DFT results

CsYZnSe₃ in Cmcm / r2SCAN+rVV10 / u_rms(Zn) along a at 298 K 0.114 Å / RMS atomic displacement (Zn, b axis, 298 K) 0.132 Å / rms vibrational amplitude of zinc in the c direction at 298 K 0.101 Å / u_rms(Se) along a at 298 K 0.100 Å / RMS atomic displacement (Se, b axis, 298 K) 0.111 Å / rms vibrational amplitude of selenium in the c direction at 298 K 0.101 Å
ScInF₆ in R3̄, T = 300 K / DFT (r2SCAN) / percentage ratio of third-order to harmonic forces under classical thermal sampling 21 / percent 4-phonon contribution to τ⁻¹ of heat-carrying phonons 18 / Wigner coherence term as a percentage of total κL 12
Cr₃RhN in Pm3̄m / DFT (r2SCAN) / Cr-projected mean phonon frequency 216 cm^-1 / Rh-projected mean phonon frequency 125 cm^-1 / N-projected mean phonon frequency 617 cm^-1
KSbO₂ in C2/c, positive charge carriers (holes) / r2SCAN + spin-orbit coupling / S at carrier concentration 1e+18 cm⁻³ and T = 900 K 793 uV/K / S at carrier concentration 1e+19 cm⁻³ and T = 900 K 595 uV/K / S at carrier concentration 1e+20 cm⁻³ and T = 900 K 396 uV/K / S at carrier concentration 1e+21 cm⁻³ and T = 900 K 200 uV/K
AlB2-type magnesium diboride, T = 300 K / DFT (r2SCAN) / median speed of the phonons responsible for heat conduction along the hardest heat-flow direction 5.3 km/s / κ-weighted median phonon lifetime for transport along the least conductive direction 14 ps
Ca₄RhO₆ in R3̄c / DFT (r2SCAN) / root-mean-square displacement of Ca along one axis at 298 K 0.080 Å / root-mean-square displacement of Rh along one axis at 298 K 0.058 Å / root-mean-square displacement of O along one axis at 298 K 0.085 Å
Zn₂B₂O₅ in P1̄ / DFT (r2SCAN) / maximum polar-mode LO frequency ωLO 1538 cm^-1
TiS₂ (titanium disulfide) in P6₃/mmc / r2SCAN+rVV10 and r2SCAN / mean ε∞ 14.30 [experimental value: TiS2 (P-3m1): electronic permittivity 13.7 (in the basal plane, infrared reflectivity)]
Cu₃PSe₄ (copper selenophosphate) in I4̄2m, conduction electrons / r2SCAN + spin-orbit coupling (remark: The undoped crystal's own electrons and holes change the coefficient by 10 μV/K or more up to 10¹⁸ per cm³ at 300 K, up to 10¹⁹ at 600 K and up to 10²⁰ at 900 K, and the second set's often at heavier doping and lower temperature too. Those values hang on the gap, and on giving electrons and holes the same relaxation time. r2SCAN usually makes a gap too narrow. HSE06 gives these bands a gap of 0.89 eV) / peak thermoelectric power factor per relaxation time at 600 K for a thermopower magnitude of 100 μV/K or more 15 ×10¹⁰ W/(m K² s)
HfNi₄As₂ in P4₂/mnm / DFT (r2SCAN) / plasma energy ħω_p along a 3.1 eV / ħω_p,c 3.9 eV
spinel Y2CdSe4 in Fd-3m, at 600 K / r2SCAN+rVV10 / cutoff frequency for 50% of the phonon heat transport 25 cm^-1 / cutoff frequency for 90% of the phonon heat transport 95 cm^-1
Al₂Si₂O₅(OH)₄ in P1, positive charge carriers (holes) / r2SCAN + spin-orbit coupling (remark: The holes are so heavy that they may hop rather than move in bands, which the calculation assumes) / S at carrier concentration 1e+18 cm⁻³ and T = 900 K 845 uV/K / S at carrier concentration 1e+19 cm⁻³ and T = 900 K 646 uV/K / S at carrier concentration 1e+20 cm⁻³ and T = 900 K 448 uV/K / S at carrier concentration 1e+21 cm⁻³ and T = 900 K 249 uV/K